## InGaZnO4 (amorphous), O atom (bonded to 3 In and 1 Zn; to 2 In and 1 Zn without the defect; 3.86 Å from the defect) at an O vacancy (charge 0; the missing O was bonded to 2 Ga and 1 Zn; nearest metals In at 2.1 Å, Zn at 2.1 Å, Ga at 2.2 Å, Ga at 2.9 Å and In at 3.2 Å)
DFT (r2SCAN) results
remark: such values missed their lab check; a learned potential made the glass
quadrupole coupling C_Q of ¹⁷O: -2.54 MHz
field-gradient asymmetry η: 0.88

## clean Ge(001)-(2×1) under −1.5% biaxial strain, reaction SiH2Cl2(g) → SiHCl2* + H* (dissociative adsorption) at the two atoms of one dimer (bare Ge and bare Ge), surface supercell of 2.48 nm²
transition-state theory on HSE06-D3(BJ)//r²SCAN+rVV10 results
remark: r2SCAN+rVV10 missed its lab check on barriers
log10 of the rate of crossing the barrier in s⁻¹ (from the gas at 1 Torr, per free site, 300 °C): 0.6
log10 of the rate of crossing the barrier in s⁻¹ (from the gas at 1 Torr, per free site, 400 °C): 0.7
log10 of the rate of crossing the barrier in s⁻¹ (from the gas at 1 Torr, per free site, 500 °C): 0.8
log10 of the rate constant of crossing the barrier in s⁻¹ (from the adsorbed state, 300 °C): 6.6
log10 of the rate constant of crossing the barrier in s⁻¹ (from the adsorbed state, 400 °C): 7.3
log10 of the rate constant of crossing the barrier in s⁻¹ (from the adsorbed state, 500 °C): 7.8

## polar orthorhombic (Pca21) HfO2 with Sr on 3.12% of the cation sites and compensating vacancies on 1.56% of the O sites, (001) film at -3% biaxial strain, one quasi-random Hf31SrO63 cell, lowest unconstrained path found for polarization reversal in 32 formula units
DFT (PBEsol) results
remark: not checked against measurements; the path passes a structure below both polar states
switching barrier: 28.0 meV per formula unit

## amorphous SiN:H containing 20 at.% hydrogen (modeled as Si44N62H26), reaction Si-H + NH3 → Si-NH2 + H2 of one molecule with one Si-H bond, one representative site, reacting bond 1.48 Å, attacked Si coordinated by H (1.48 Å) and 3 N (1.73, 1.74, 1.81 Å), leaving H by 1 Si
transition-state theory on r²SCAN+rVV10 results
remark: not checked against measurements; the glass is a bond-switching model; may be several orders of magnitude too high; no tunnelling or back reaction
log10 of the rate constant in s⁻¹ (once the molecule is beside the bond, 25 °C): -19.8

## α-cristobalite SiO2(101) with a single-silanol density of 4.9 nm⁻², band of the Si-C stretch of CH2 bonded to C and Si (mixed with the skeletal bend at Si bonded to C, two Cl and O; symmetric Si-O stretch of O bonded to two Si; one mode per cell) at the reacting site after the step O-H* + Si(nPr)Cl3 → O-Si(nPr)Cl2* + HCl, simulation cell of 1.6 nm²
r²SCAN+rVV10 results
remark: not checked against measurements; the product may have lower forms
infrared intensity (per cell, field normal to the surface): 0.4 km/mol

## SiO2 on (001)-oriented Si0.75Ge0.25 strained to match the silicon lattice, Si atom (bonded to 1 O at 1.66 Å and 3 Si at 2.36 to 2.42 Å; 0.8 Å into the Si0.75Ge0.25 from the interface) in a stack
r²SCAN ΔSCF on HSE06 geometries results
remark: atoms' shifts narrowly missed their lab check; one small model of the interface; the alloy is an ordered stand-in; the frozen core made Si's shifts 12% too large in test molecules
core-level Si 2p binding-energy shift (relative to the mean line inside the Si0.75Ge0.25): 0.99 eV

## Ca2Pd2Ag (Immm), r2SCAN-relaxed structure, a < b < c
LAK results
mean Fermi velocity: 8.24 ×10⁵ m/s

## gas-phase dissociative electron attachment e⁻ + B(OMe)2 → B(OMe) + OCH3⁻
r²SCAN-D4//ωB97X-D3(BJ) results
remark: not checked against measurements
thermochemical threshold energy at 0 K: 2.38 eV

## reaction MoCp(NO)* → Mo(Cp)* + NO* on Mo(321)
RPBE//rev-vdW-DF2 results
remark: a lower path, on which other bonds change too, may exist
activation barrier from the adsorbed reactant: 0.13 eV

## lone Mo ad-atom on Au(100)
r²SCAN+rVV10 results
remark: the adatom is metastable, as it's lower once it enters or rearranges the surface; functionals disagree on its spin
energy change on exchange with a surface atom: -0.764 eV

## CoSi2 (Fm-3m), free-standing 1.24 nm thick (100) film, 9 atomic layers, both faces Si-terminated, with 7.1 H atoms/nm² adsorbed in an ordered layer on the top face, 300 K, current along [011]
RPBE on rescaled r²SCAN geometries results
remark: not checked against measurements
ballistic conductance per width (Fermi level shifted by -0.2 eV): 13.2 G₀/nm
ballistic conductance per width (Fermi level shifted by -0.1 eV): 13.1 G₀/nm
ballistic conductance per width (Fermi level shifted by +0.1 eV): 11.5 G₀/nm
ballistic conductance per width (Fermi level shifted by +0.2 eV): 10.8 G₀/nm

## substitutional Al at the Ir site 3.5 Å below the Si-terminated IrSi(011) surface, lattice constants ordered b < a < c
RPBE on rescaled rev-vdW-DF2 geometries results
remark: the same calculation in rev-vdW-DF2 missed its lab check on pure metals; a whole plane shifted sideways, so it may depend on the slab's size
substitution energy (Al taken from solid Al, Ir returned to solid Ir): 0.33 eV

## gas-phase negative ion formation via e⁻ + RhH(PF3) → Rh(PF3)⁻ + H
CCSD(T)//ωB97X-D3(BJ) results
remark: not checked against measurements
thermochemical threshold energy at 0 K: 1.33 eV

## clean (100)-oriented TiN surface, N atom (bonded to 2 C and Zr, and to Ti of the surface; N-C 1.46 Å, N-Zr 2.20 Å, N-surface Ti 2.27 Å) of intact adsorbed ZrCp(NMe2)3, adsorbate coverage of 0.86 per nm²
RPBE ΔSCF on r²SCAN+rVV10 geometries results
remark: its lab check passed, but had no case like this
core-level N 1s binding energy (from the Fermi level, calibrated to one measured line): 399.25 eV
core-level N 1s binding-energy shift (relative to the substrate's own line): 2.03 eV

## amorphous Si3N4 with 4.3 NH2 and 4.3 NH per nm², reaction N-H* + HfI4 → N-HfI3* + HI at a full inhibitor layer of acetic acid (bound by AcOH + NH2* → C2H3O2* + NH3; 4.3 per nm²), 1.16 nm² cell
optB88-vdW//r²SCAN+rVV10 results
remark: not checked against measurements; its edge-sharing tetrahedra may be unusually reactive; one patch of a glass that a learned potential made; the slab has a lower form
transition-state energy (relative to the separated reactants): 0.38 eV
activation barrier (from the adsorbed state): 1.71 eV
shift of the transition-state energy by the inhibitor (inhibited less uninhibited surface, each at its best site): 1.70 eV
reaction energy (from the separated reactants to the adsorbed products): -0.20 eV
reaction energy (from the separated reactants to the separated products): -0.13 eV

## a bilayer of WSSe (S-W-Se from the bottom) on MoSSe (Se-Mo-S from the bottom) midway between AbA BaB and AbA CbC stacking, sites lettered from the bottom, anions in capitals, strained to a common lattice
rev-vdW-DF2 results
remark: not checked against measurements
electrostatic potential step (vacuum above minus below): 13.7 mV

## hydroxylated α-Al2O3(0001) (15.3 bridging OH/nm²), ordered monolayer of the silanetriol C12H28O3Si (O-H* + R-Si(OH)3 → O-Si(OH)2R* + H2O, R = dodecyl), areal density 5.11 nm⁻², 1-molecule supercell
r²SCAN+rVV10 on rev-vdW-DF2 geometries results
remark: this kind of calculation missed its lab check; such changes were mostly too negative; the silanes aren't cross-linked
change in work function on coating (the step in the vacuum level, with no band bending): 1.07 eV

## cubic zinc-blende AlN with 16.7% of the cations substituted by Mg and 8.33% by V, stress-free, Al36Mg8V4N48 SQS supercell, one configuration
DFT (r2SCAN) results
remark: the same calculation in HSE06 missed its lab check; a structure has almost no gap, so the k-mesh may be too coarse
theoretical band gap (counting any defect levels): 0.1 eV

## monoclinic hafnium(IV) oxide, Ni dopant on a Hf site, charge +2, spin 1, about C1 symmetry, nucleus: O with 3 Hf at 2.06 to 2.12 Å, 4.67 Å from the atom with the most spin
PBEsol on HSE06 geometries results
remark: a lower, rearranged state exists
isotropic ¹⁷O hyperfine coupling a: -4.45 MHz
axial ¹⁷O hyperfine coupling b (A∥ = a + 2b): -8.47 MHz
quadrupole coupling eQVzz/h of ¹⁷O: -0.97 MHz
net spin on the atom (in its Voronoi cell): 0.110 electrons

## ordered Hf0.5Zr0.5O2 (Pc), Si dopant on a Hf site next to a F dopant on an O site, ordered alloy, lowest-energy configuration for each charge state
DFT (r2SCAN) results
remark: not checked against measurements
lowest principal value of the elastic dipole (positive if it expands the crystal) (charge -1, Fermi level at the valence band top): 1.3 eV
middle principal value of the elastic dipole (positive if it expands the crystal) (charge -1, Fermi level at the valence band top): 12.5 eV
highest principal value of the elastic dipole (positive if it expands the crystal) (charge -1, Fermi level at the valence band top): 15.3 eV

## the gas-phase dissociative electron attachment e⁻ + As(SH) → As⁻ + SH
PBE0-D3(BJ)//ωB97X-D3(BJ) results
remark: not checked against measurements
thermochemical threshold energy at 0 K: 1.80 eV

## product complex of the gas-phase ligand exchange TiCpCl3 + BH3 → TiHCpCl2 + BH2Cl, spin-zero state
PW6B95-D3(BJ)//ωB97X-D3(BJ) results
remark: not checked against measurements
enthalpy at 298 K relative to the separated reactants: -70.7 kJ/mol

## Si at the Σ7 (0001) twist grain boundary in hcp Ru, one solute atom per 1.33 nm²
RPBE results
remark: only its sign in r2SCAN was checked against measurements
Rice-Wang change in the work of separation per solute atom (negative if embrittling) (solute at its most stable site on either fracture surface): -0.47 eV

## gas-phase dissociative ionization e⁻ + SnCl2(SMe2) → SnCl2⁺ + Me2S + 2 e⁻
r²SCAN-D4//ωB97X-D3(BJ) results
remark: not checked against measurements
thermochemical threshold energy at 0 K: 10.73 eV

## third transition state in the aqueous cleavage of the Si-O bond of Si(OH)-O at a corner of the prism Si6O9, on the edge between its two triangles, whose other corners bear H (a cluster model of SiO2) by acid hydrolysis with H3O⁺, 3 further explicit waters, etchant at 1 mol/L, associative path; at this point: Si-O breaks and H transfer
B3LYP-D4/C-PCM results
Si-O distance (bond to the leaving group): 2.267 Å
magnitude of the imaginary frequency: 115 cm-1

## non-crystalline In-Zn oxide of metal composition In:Zn = 1:2, O atom (bonded to 2 In and 2 Zn; 2.85 Å from the defect) (the higher in coupling of 2 such) at an O vacancy holding two H (charge 0; as two H on metals; the missing O was bonded to 4 In; nearest metals In at 2.3 Å, In at 2.6 Å, In at 2.6 Å, In at 2.8 Å and Zn at 3.0 Å)
HSE06 on r²SCAN geometries results
remark: such values missed their lab check; a learned potential made the glass
quadrupole coupling C_Q of ¹⁷O: 3.12 MHz

## diamond cubic elemental silicon (Fd-3m), C substitutional next to an Au substitutional, charge -1, spin 1, about C3v symmetry, nucleus: Si with 4 Si at 2.36 Å, 6.22 Å from the atom with the most spin, mean of 3 alike
PBEsol on HSE06 geometries results
net spin on the atom (in its Voronoi cell): 0.018 electrons

## asymmetric 50.1° grain boundary (2 -3 0)/(-2 8 -7) (Σ39) in CsCl-type IrAl
PBEsol + spin-orbit coupling + Landauer transport results
remark: the same calculation in r2SCAN missed its lab check on pure metals' clean boundaries; may not be converged
specific resistance: 9.25 fΩ m²
mean electron reflection probability (incident from the (2 -3 0) grain): 73.8 %
mean electron reflection probability (incident from the (-2 8 -7) grain): 74.1 %
Landauer conductance per area: 0.07996 ×10¹⁵ S/m²

## Si–Sn bond cleavage in SiF3-SnH3 (a cluster model of SiGeSn) by OH⁻ in aqueous solution, 3 additional explicit H₂O, etchant at 1 mol L⁻¹, associative reaction path
ωB97M-V/SMD//B3LYP-D4 results
remark: this method missed its lab check; no saddle was found, so a constrained structure stands in for it
electronic energy of the first transition state relative to the separated reactants (Si-O forms and H transfer): -19.5 kJ/mol

## amorphous indium gallium zinc oxide with an atomic ratio of In:Ga:Zn = 5:1:6, O atom (bonded to 2 In and 2 Zn; to 2 In and 1 Zn without the defect; 3.50 Å from the defect) at an O vacancy holding one H (charge +1; as H on metal; the missing O was bonded to 2 In and 2 Zn; nearest metals Zn at 2.0 Å, In at 2.2 Å, Zn at 2.2 Å, In at 2.3 Å and Ga at 3.7 Å)
LAK on r²SCAN geometries results
remark: such values missed their lab check; a learned potential made the glass
quadrupole coupling C_Q of ¹⁷O: -3.18 MHz

## elementary step CH2N* → HCN* + H* on the Si-terminated (011) surface of PtSi (axes b < a < c)
harmonic transition-state theory on rev-vdW-DF2 results
remark: this method missed its lab check on barriers
log10 of the forward rate constant in s⁻¹ (200 °C): 2.7
log10 of the forward rate constant in s⁻¹ (300 °C): 4.5
log10 of the forward rate constant in s⁻¹ (400 °C): 5.7
log10 of the backward rate constant in s⁻¹ (300 °C, per site at unit coverages): 5.8

## N dangling bond (backed by two Si) near the interface of Si3N4 on the polar faces of Al0.25Ga0.75N, 1.8 Å into the amorphous Si3N4 from interface 2, the N face, (000-1), of Al0.25Ga0.75N against Si3N4, total charge 0, reaction: among the atoms of N• + H2, a step that breaks N-H and N-H and forms N-Si, N-H and Si-H
r²SCAN+rVV10 results
remark: one path at one site in one model; the products have a lower arrangement; not checked against measurements
energy of the final state relative to the neutral dangling bond alone and H2 in the gas: -0.31 eV